formula  space group  system  theory  mean outward NN displacement Δr around the defect [Å]  maximum host-atom displacement [Å]
ordered Hf0.6Zr0.4N  C2/m  neutral zirconium vacancy (V(Zr)), 30-site supercell  DFT (r2SCAN)  0.079  0.100
GeCSi10  P1  neutral silicon vacancy (V(Si)) (site 3 of 10), 36-site supercell  DFT (PBE)  -0.319  0.726